DFT results

InIrF6 (C2/m)
functional: r2SCAN+rVV10
layer electron affinity: 4.52 eV
layer thickness between outermost nuclei: 2.55 Å
layer spacing in the crystal: 4.01 Å
shortest contact between layers: 2.76 Å

YAgSn2S4(100) (P2/m), outermost layer a half-occupied layer of AgSn, subsurface 2 S
functional: r2SCAN
surface energy: 0.22 J/m²

ZnV3O8(010) (Iba2), outermost layer a half-occupied layer of O, subsurface a half-occupied layer of O and O
functional: r2SCAN+U
filled surface states above valence top: 0.43 eV
tensile surface stress averaged over directions: 0.6 N/m

ErNiSi3(001) (Cmmm), outermost layer NiSi2, subsurface ErSi
functional: r2SCAN
work function: 5.17 eV

gallium arsenide, Mn hopping between interstitial positions, charge state +1, unpaired electrons: 4
functional: r2SCAN
migration barrier (in all three dimensions): 0.32 eV

indium nitride, Ce substituting for In
functional: HSE06
remark: further charges may be stable
transition level above valence band (+1/0): 0.67 eV
transition level below conduction band (+1/0): 0.00 eV

Mn3FeSi4(01-12) (R3), outermost layer Si, subsurface MnSi and Fe
functional: r2SCAN
work function: 4.96 eV

sulvanite-type copper niobium sulfide, W substituting for Nb
functional: r2SCAN with HSE06 band edges
transition level above valence band (+1/0): 1.83 eV
transition level below conduction band (+1/0): 0.80 eV
transition level above valence band (0/-1): 2.53 eV
transition level below conduction band (0/-1): 0.10 eV

YSiSe3 (P21/c), Si vacancy
functional: r2SCAN with HSE06 band edges
remark: further charges may be stable
zero phonon line (electron capture at charge 0): 1.48 eV
relaxation energy (electron capture at charge 0): 1.16 eV
mean phonon energy (electron capture at charge 0): 17 meV
lower bound on the Huang Rhys factor (electron capture at charge 0): 69.8
classical barrier to nonradiative capture (electron capture at charge 0): 0.02 eV

tricalcium tungstate (R-3), W self-interstitial
functional: HSE06
transition level above valence band (+6/+5): 1.76 eV
transition level below conduction band (+6/+5): 3.11 eV
transition level above valence band (+3/+2): 2.68 eV
transition level below conduction band (+3/+2): 2.19 eV
transition level above valence band (+2/+1): 3.54 eV
transition level below conduction band (+2/+1): 1.33 eV

litidionite (KNaCuSi4O10), (010) surface plane, outermost layer O, subsurface O, from the bulk band edges
functional: r2SCAN
electron affinity: 3.06 eV

ordered CuIn0.5Ga0.5O2(10-10) (P-3m1), outermost layer CuO2, subsurface InGa
functional: r2SCAN
outer atoms move out from slab middle (Cu): -0.14 Å

FeRh2Se4(100) (C2/m), outermost layer a half-occupied layer of Fe, subsurface 2 Se
functional: r2SCAN
moment within spheres of topmost atoms (Fe): 3.18 μB

Zn4SeS3 (P-43m), interstitial Se
functional: r2SCAN with HSE06 band edges
transition level above valence band (+2/+1): 0.22 eV
transition level below conduction band (+2/+1): 2.81 eV
transition level above valence band (+1/0): 0.63 eV
transition level below conduction band (+1/0): 2.40 eV

CaTiGeO5(100) (C2/c), outermost layer O, subsurface O and CaTiGeO
functional: r2SCAN
outer atoms move out from slab middle (O): -0.15 Å

foordite tin niobate, Nb antisite on the Sn site
functional: HSE06
remark: further charges may be stable
transition level above valence band (+3/+2): 1.09 eV
transition level below conduction band (+3/+2): 1.41 eV
transition level above valence band (+2/+1): 1.72 eV
transition level below conduction band (+2/+1): 0.78 eV

3R-gallium selenide, neutral Ga vacancy, under Ga-rich growth conditions, 3a site at x = 0, y = 0, z = 0.1
functional: r2SCAN+rVV10
formation energy: 2.58 eV

(AlxY1−x)2O3 (x = 0.9375) (R-3c), disordered solid solution
functional: r2SCAN
mean nearest neighbour distances (Al–O): 1.93 Å
mean nearest neighbour distances (Y–O): 2.21 Å

antipolar orthorhombic hafnia, Hf vacancy
functional: HSE06
transition level above valence band (+3/0): 1.11 eV
transition level below conduction band (+3/0): 4.86 eV
transition level above valence band (0/-1): 1.58 eV
transition level below conduction band (0/-1): 4.39 eV

BaAg5In (Pnma)
functional: r2SCAN
volume: 22.2 Å³ per atom

YWC2(100) (Pnma), outermost layer C, subsurface C and YW
functional: r2SCAN
tensile surface stress averaged over directions: -4.3 N/m

BaCuTeF(101) (P4/nmm), outermost layer Te, subsurface CuF
functional: r2SCAN
filled surface states above valence top: 0.11 eV
tensile surface stress averaged over directions: 0.7 N/m

Lu6Ge4O17 (P2/c), (10-1) surface, ending in O (out of LuO3) over O, Ge, Lu, 2 O, LuO2 (out of LuO3) and LuO
functional: r2SCAN
outer atoms move out from slab middle (O): -0.62 Å

ZrNI (R-3m)
functional: r2SCAN+rVV10
nearest neighbours (Zr–N): 2.14 Å
nearest neighbours (Zr–I): 3.08 Å